r²SCAN predicts that NaGeNO [Pmmn] (remark: without LO-TO splitting) has a top zone-centre optical mode of 695 cm⁻¹.
PBEsol+DMFT gives Sr2Co6AlGa3 [P-6m2, no. 187] a maximum dynamically screened moment of a d shell in the paramagnetic state of 0.639 Bohr magnetons, a largest unscreened (instantaneous) d-shell local moment of 1.476 Bohr magnetons and a mass enhancement m*/m of 2.384.
HSEsol gives 4H-SnS2 (-2.4% strain applied along the [11-20] axis) a theoretical lowest direct band-gap energy E_dir of 2.295 eV. In experiments on unstrained SnS2 (CdI2 type (C6), P-3m1), the smallest direct gap is 2.88 eV (direct transition, optical absorption).
GGA-PBEsol predicts that LiYS2 [P3m1, no. 156] has a softest optical mode frequency at q = 0 (negative if unstable) of 153.2 cm⁻¹, a mean clamped-ion dielectric constant of 5.271, a long-wavelength refractive index n_∞ averaged over polarisation directions of 2.296 and an optical anisotropy Δn (n_e − n_o) of -0.343.
HSE06+D3(BJ) predicts that Zr2Pt2Se7Te [P3m1, no. 156] has a c33 of 62.10 GPa, a c44 of 29.14 GPa and a Voigt-Reuss-Hill Poisson ratio ν_VRH of 0.234.
vdW-DF-cx predicts that CaPt2SiGe [I4mm, no. 107] has a ΔE_f of -0.82 eV/atom.
rVV10 predicts that GeBiSe3 [R-3, no. 148] has a softest optical mode frequency at q = 0 (negative if unstable) of 28.63 cm⁻¹.
r²SCAN+D3(BJ) gives TiReSSe3 [P3m1, no. 156] a ρ of 6.867 g/cm3, a nearest-neighbor distance averaged over all atoms of 2.490 Å, a lattice parameter a of 3.386 Å, a c-axis length of 12.25 Å and a mean distance between the rhenium site and the 6 closest atoms of 2.512 Å.
GGA-PBEsol predicts that MgHgO2 [R-3m, no. 166] has an ε_s of 8.8.
DFT-LDA gives Na3AuI2 [I4/mmm] a directional harmonic mean hole mass ⟨1/m_h*⟩⁻¹ of 1.189 m_0, a G_H of 9.66 GPa, a VRH Young's modulus of 25.26 GPa, a c11 of 35.27 GPa and a c12 of 22.68 GPa.
r²SCAN+D3(BJ)-ATM predicts that MgCdSnSe3 [Cm] has a theoretical band gap of 0.39 eV.
PBEsol+DMFT predicts that ilmenite-type LiNbO3 [R-3] (-2% biaxial strain in the (11-20) plane) has a maximum dynamically screened moment of a d shell in the paramagnetic state of 0.015 Bohr magnetons and a largest unscreened (instantaneous) d-shell local moment of 1.366 Bohr magnetons.
r²SCAN gives Sr2CdO3 [Imm2] (+2.4% biaxial strain in the (001) plane, other dimensions held) (remark: doubtful: the cells may differ in a second way, such as a distortion that only some of them made, so their differences needn't come from the stated change) a softest optical mode frequency at q = 0 (negative if unstable) of 71.00 cm⁻¹.
r²SCAN predicts that CsMg4PAs2 [P4/mmm, no. 123] has a ΔE_f of -0.83 eV/atom.
HISS predicts that HgBe4Se2Te3 [R3m] has a theoretical band gap of 1.13 eV.
GGA-PBEsol predicts that Hf4GaPb [I422, no. 97] (remark: without LO-TO splitting) has a top zone-centre optical mode of 241 cm⁻¹.
AM05 predicts that Cs2HgClBr3 [Immm] (-1% biaxial strain in the (100) plane) has a theoretical band gap of 1.21 eV.
GGA-PBEsol predicts that La4Ni2Zn2BC [I4/mmm, no. 139] has a volume per atom of 21.0 Å³ per atom.
GGA-PBEsol gives CaAuInGa [C2/m] a volume per atom of 21.1 Å³ per atom.
vdW-DF-cx predicts that Pd4Cu3 [R3, no. 146] (remark: doubtful: it includes the strain energy of another functional's geometry) has a ΔE_f of -0.08 eV/atom.
r²SCAN predicts that Pd2AgSn2 [P-3m1] has a lattice parameter a of 4.556 Å, a c-axis length of 5.470 Å, a ρ of 9.425 g/cm3 and a nearest-neighbor distance averaged over all atoms of 2.729 Å.
AM05 gives NiCoS2 [R-3m, no. 166] a DOS within ~0.2 eV of E_F of 0.820 states/eV per atom, a mean magnitude of the group velocity on the Fermi surface of 2.124 10⁵ m/s, an electron spin polarization in an energy window around E_F of -39.23 % and a largest on-site spin moment of 0.543 Bohr magnetons.
PET-OMAD-S (machine-learned potential) predicts that InGa4N4Sb [Cm, no. 8] has a B_0 of 122 GPa.
DFT-LDA gives TiS [P-6m2, no. 187] (sheared by +0.75% between the [1-100] and [0001] axes) a softest optical mode frequency at q = 0 (negative if unstable) of 353.0 cm⁻¹.
r²SCAN gives CaYIrRh3 [R3m, no. 160] (sheared by +3.6% between the [0001] and [1-100] axes) a softest optical mode frequency at q = 0 (negative if unstable) of 84.90 cm⁻¹.
HSE gives Sc2Ru2Al [Immm] a ΔE_f of -0.64 eV/atom.
rVV10 predicts that NaSbS3 [Cmc21, no. 36] (remark: without LO-TO splitting) has a top zone-centre optical mode of 315 cm⁻¹.
MACE-MPA-0 (machine-learned potential) gives PdAgC2 [P63/mmc, no. 194] (remark: doubtful: it relaxed to a cell whose proportions differ from the given one's by over 8%) a ΔE_f of 1.58 eV/atom.
revTPSS gives marcasite-type NiAs2 a theoretical band gap of 0.00 eV. Experiment gives NiAs2 (Pnnm) a band gap of 0.05 eV (β, rammelsbergite, marcasite type, ceramic, thermal gap, approximate, from data at 400-500 K, resistivity vs temperature).
OFR2 predicts that LaPdSi [I41md] (+1.5% uniaxial strain along [110]) has a volume per atom of 22.0 Å³ per atom.
PBE0 gives CaAl2C2 [P-3m1, no. 164] ((0001) plane strained biaxially by -3.6%, remaining dimensions unchanged) a theoretical band gap of 2.27 eV.
GGA-PBEsol predicts that Pb5SnS2Te4 [Pm, no. 6] (ε_biax = -1.2% in the (100) plane) (remark: without LO-TO splitting) has a top zone-centre optical mode of 181 cm⁻¹.